## amorphous In-Ga-O with In:Ga = 2:1, Ga atom (neighbours O at 1.83, 1.83 and 1.84 Å; H at 1.57 Å; nearest metal In at 3.21 Å; 1.58 Å from the defect) at interstitial H (charge -1; as H on metal; nearest metals Ga at 1.6 Å, In at 2.1 Å, In at 2.6 Å, In at 3.2 Å and In at 3.5 Å)
r²SCAN ΔSCF results
remark: not checked against measurements; a learned potential made the glass; usually not the lowest form at this charge; without the cell's charged background, about 0.2 eV higher per unit of positive charge
core-electron binding energy shift ΔCEBE of Ga 2p from the Ga mean in the defect-free film: -0.42 eV

## Hf in place of one Mo atom 5.2 Å below the Mo(111) surface
RPBE on rescaled rev-vdW-DF2 geometries results
remark: the same calculation in rev-vdW-DF2 missed its lab check on pure metals
substitution energy E_sub (Hf on the Mo site, elemental solid reference states): -0.07 eV

## Ge(100)-(2×1) with coadsorbed SH and H (one pair per dimer, all SH along one edge of the dimer row), band of the Hf-Cl stretch of Cl bonded to Hf (the higher in wavenumber of 2 such; one mode per cell) at the reacting site after the step S-H* + HfCl4 → S-HfCl3* + HCl, 1.3 nm² supercell
PBEsol results
remark: not checked against measurements; the product may have lower forms; rough, from few k-points
infrared intensity per cell, sum of the two in-plane polarizations: 6.8 km/mol

## short-circuited W(110)/Hf0.5Zr0.5O2(001)/W(110) capacitor with a polar Pca2_1 film, 8 cation planes thick, ordered alloy, bcc W strained to fit the film, abrupt single-domain model, polarization counted from cubic fluorite, with 1/2 O removed and 1/2 F added for each outermost cation at its top interface, polarized toward the top interface
TASK on r²SCAN+rVV10 geometries results
remark: not checked against measurements
electron barrier shift ΔΦe at the upper interface (nonstoichiometric minus stoichiometric): -0.11 eV

## amorphous In-Ga-Zn oxide (In:Ga:Zn = 4:1:1), O atom (neighbours Ga at 1.91 Å (which has 3 O), In at 2.20 Å (6 O), In at 2.22 Å (5 O), In at 2.31 Å (6 O); 2.61 Å from the defect) at an O vacancy with one H 3.5 Å away (charge -1; as H on metal; the missing O was bonded to 2 In and 1 Ga; the metals nearest to the vacant site are In at 1.7 Å, In at 1.8 Å, In at 2.1 Å, In at 3.0 Å and In at 3.6 Å)
HSE06 ΔSCF on r²SCAN geometries results
remark: not checked against measurements; a learned potential made the glass; it may ionize in a larger cell; metals trap two of the electrons, and in HSE06 such forms are almost never as stable as charge +1; without the cell's charged background, about 0.2 eV higher per unit of positive charge
core-electron binding energy shift ΔCEBE of O 1s from the O mean in the defect-free film: 0.13 eV

## monoclinic HfO2 in P2_1/c, #14, Zr–Al complex (Zr_Hf–Al_Hf), charge 0, spin 1/2, about C1 symmetry, nucleus: O with 3 Hf at 2.02 to 2.16 Å, 2.93 Å from the atom with the most spin
PBEsol on HSE06 geometries results
remark: a lower, rearranged state exists
isotropic ¹⁷O HFCC: -2.49 MHz
anisotropic part b of the ¹⁷O hyperfine interaction (A∥ = a_iso + 2b): -6.40 MHz
e²qQ/h for ¹⁷O: -0.92 MHz
atomic spin population (Voronoi partitioning): 0.040 electrons

## Al in Fm-3m, #225, randomly distributed substitutional Hf on Al sites, defect-to-lattice-site ratio 12.0:100, frozen ions, orientationally averaged
PBEsol + Kubo-Greenwood results
residual resistivity ρ0: 60.4 μΩ cm
residual electrical resistivity normalized by defect concentration: 5.0 μΩ cm per % of sites

## amorphous In-Zn-O with In:Zn = 5:1, In atom (bonded to 4 O; 3.24 Å from the defect) at an O vacancy (charge +2; the missing O was bonded to 3 In; nearest metals In at 2.3 Å, In at 2.5 Å, In at 2.8 Å, In at 3.2 Å and In at 3.2 Å)
HSE06 on r²SCAN geometries results
remark: such values missed their lab check, which had only other elements; a learned potential made the glass
nuclear quadrupole interaction constant C_Q(¹¹⁵In): 280 MHz

## amorphous InGaZnO_x (In/Ga/Zn molar ratio 1/4/1), O atom (bonded to 1 In and 2 Ga; 3.59 Å from the defect) at an O vacancy holding one H (charge -1; as H on metal; the missing O was bonded to 1 In and 2 Ga; nearest metals Ga at 1.8 Å, Ga at 2.0 Å, In at 2.5 Å, Zn at 3.3 Å and Ga at 3.4 Å)
LAK on r²SCAN geometries results
remark: such values missed their lab check; a learned potential made the glass; it may ionize in a larger cell; metals trap two of the electrons, and in HSE06 such forms are almost never as stable as charge +1
¹⁷O QCC (C_Q): 4.98 MHz

## germanium at the coincidence-lattice interface of molybdenum (110) with the titanium-terminated (111) face of TiN, one solute atom per 0.98 nm², with TiN strained 0.2% and -2.7% to fit a 14:13 surface-cell match at 0.8° rotation
RPBE results
remark: the same calculation in r2SCAN missed its lab check; an idealized interface, with no sites tried inside the TiN
change in ideal work of separation per segregant atom, Rice-Wang thermodynamic model, segregant on the TiN fracture surface (negative if embrittling): -0.43 eV

## second intermediate of Mo-O bond breaking in the aqueous etching of MoO3 by H3PO4 (modeled with the MoO2(OH)-OMoO2OH cluster), 2 further explicit waters, etchant at 1 mol/L, a path on which the metal first binds the new group; at this point: with the bond whole and a new group other than water on the metal
B3LYP-D4/C-PCM results
Mo–O_LG distance (LG: leaving group): 2.107 Å

## IrSi in Pnma, #62, S diffusing interstitially, S kicks out Si and occupies its site en route, parallel to [001], the direction of fastest transport, in 1 bar H2S + 1 bar H2, dilute-solution approximation, ignoring compound precipitation
PBEsol + harmonic transition-state theory on rescaled r²SCAN geometries and vibrations results
remark: not checked against measurements; one saddle of the network is mostly a move of host atoms, with an assumed prefactor
log10 permeability in atoms/(m·s) at 100 °C: -43.4
log10 permeability in atoms/(m·s) at 400 °C: -15.3
log10 permeability in atoms/(m·s) at 800 °C: -2.2

## trimethylsilyl chloride on clean Ru(10-10), coverage 1.09 per nm², reacted: split into SiC2H6 (on Ru), CH3 (on Ru) and Cl (on Ru), 1 Si-C and 1 Si-Cl bonds opened
vdW-DF2 results
remark: the same calculation in r2SCAN+rVV10 missed its lab check; other products may be lower
energy change on reactive adsorption of the gas-phase molecule (negative if exothermic): -1.17 eV

## B1 MgO, H–Ga complex (H_i–Ga_Mg), charge +1, spin 1/2, about C4v symmetry, nucleus: Mg with 6 O at 2.04 to 2.20 Å and 1 H at 2.28 Å, 2.28 Å from the atom with the most spin, mean of 4 alike
PBEsol on HSE06 geometries results
remark: this charge is never the stable one; the isotropic part lacks core polarization
isotropic HFCC of magnesium-25: 0.13 MHz
anisotropic ²⁵Mg hyperfine coupling constant b (A∥ = a + 2b): -0.14 MHz

## amorphous InGaZnO_x (In/Ga/Zn molar ratio 3/1/1), O atom (bonded to 3 In and 1 Zn; 3.47 Å from the defect) at interstitial H (charge +1; as a hydroxyl; nearest metals Ga at 2.4 Å, Zn at 2.4 Å, Zn at 2.7 Å, In at 3.0 Å and In at 3.2 Å)
r2SCAN results
remark: such values missed their lab check; a learned potential made the glass
¹⁷O QCC (C_Q): -2.22 MHz
ηQ: 0.24

## bare cubic TaN(100), distorted, surface Ta atom (bonded to 3 N, and to O of the adsorbate; 0.1 Å above the adsorbate-free surface's top heavy atom) beside adsorbed atomic O, coverage 0.65 per nm²
r²SCAN+rVV10 results
remark: the thin slab distorts; the surface is metastable, as it has a lower form; a lower magnetic state wasn't used; a bond of the surface opens
shortest Ta–N bond length: 2.00 Å
Ta-N bond length (max): 2.21 Å
r(Ta_surf–O_ads): 1.94 Å

## amorphous InGaZnO_x (In/Ga/Zn molar ratio 1/3/6), O atom (bonded to 1 In, 2 Ga and 1 Zn at 1.92 to 2.21 Å), quenched structure 5, no defects
LAK on r²SCAN geometries results
remark: such values missed their lab check; a learned potential made the glass
¹⁷O QCC (C_Q): -2.10 MHz

## transition state of the gas-phase ligand exchange Sn(N(CH3)2)4 + Si2H6 → SnH(N(CH3)2)3 + CH3N(CH3)SiH2SiH3, singlet-state reaction
ωB97X-D3(BJ) results
Si-N distance (forming bond): 1.96 Å
BO_Mayer(Si–N) of the forming bond: 0.65

## near-interface In_As in the HfO2/In-terminated InAs(001) system, 8.2 Å deep in InAs, measured from interface 1 (upper cation-terminated (001) face of InAs against HfO2), 4 In neighbours
TASK results
remark: one site in one model; one charge is only metastable; not converged with the cell's size; the same calculation in HSE06 missed its lab check
(+2/+1) charge transition level above the VBM of InAs: -0.13 eV

## individual rhenium atom on a bare (0001)-oriented alpha-Al2O3 substrate
transition-state theory on rev-vdW-DF2 with r²SCAN+rVV10's prefactor results
remark: the same calculation in r2SCAN+rVV10 missed its lab check on barriers
hopping rate per path in the easiest direction at 25 °C: 3.6e+08 s⁻¹
hopping rate per path in the easiest direction at 100 °C: 1.9e+09 s⁻¹
hopping rate per path in the easiest direction at 250 °C: 1.3e+10 s⁻¹
hopping rate per path in the easiest direction at 400 °C: 3.8e+10 s⁻¹

## amorphous SiO2 bearing 4.1 OH groups per square nanometer, surface O atom (bonded to H and Si, and to Al of the adsorbate; 0.5 Å below the adsorbate-free surface's top heavy atom) beside the adsorbed product of the step O-H* + O-AlBr2* → (O)2AlBr* + HBr (earlier: AlBr3 monomer binds at O-H and loses Br as HBr), 0.69 nm⁻² coverage
r²SCAN ΔSCF on r²SCAN+rVV10 geometries results
remark: its lab check passed, but had no case like this; one small patch, and a learned potential made the glass; the surface is metastable, as it has a lower form; the product may have lower forms
binding energy Eb of the oxygen 1s level with respect to the vacuum level of the surface without adsorbates (calibrated to one measured line): 540.32 eV
binding energy offset of the oxygen 1s photoemission peak from the substrate's own peak: 2.11 eV
O 1s core-level shift excluding final-state screening, relative to the same line of the substrate: 1.82 eV
final-state (screening) contribution to the O 1s binding energy shift from the substrate line: 0.29 eV

## CoSi2 in Fm-3m, #225, carbon atoms inserted at random interstitial positions, 2.9 per 100 host lattice sites, initially placed at the site picked by a machine-learned interatomic potential
PBEsol results
remark: the interstitials may not be on their most stable site; not fully relaxed
typical nearest-neighbour C–C separation: 4.87 Å
typical nearest-neighbor distance from C to Co: 2.03 Å
typical nearest-neighbor distance from C to Si: 2.01 Å
typical nearest-neighbour Co–Co separation: 3.69 Å
typical nearest-neighbor distance from Co to Si: 2.24 Å
typical nearest-neighbour Si–Si separation: 2.59 Å

## Si(001)/SiO2 interface, Si dangling bond (backed by three Si, a centre of the Pb family) near the interface, 0.9 Å into the Si from interface 1, total charge 0, reaction: Si-F + H2O → Si-OH + HF
HSE06 results
remark: one path at one site in one model; not checked against measurements
TS energy vs. isolated neutral passivated site + H2O(g): 1.33 eV

## amorphous Si3N4 with 4.3 NH2 and 4.3 NH per nm², etch step (*N)2SiF2 + HF(g) + H2O(g) → (*N)SiF3 + *NH + H2O(g) (HF breaking the Si-N back bond, with H2O as the proton's relay; once the site has reacted with 1 HF), at the Si that starts bonded to F at 1.59, F at 1.60, N at 1.71 and N at 1.73 Å, whose 1.71 Å bond breaks, 1.16 nm² cell
HSE06-D3(BJ)//r²SCAN+rVV10 results
remark: not checked against measurements; a better way to the gas may need less; its edge-sharing tetrahedra may be unusually reactive; one patch of a glass that a learned potential made; one site of one small amorphous model; the surface is metastable, as it has a lower form
desorption energy E_des of the volatile product: 0.41 eV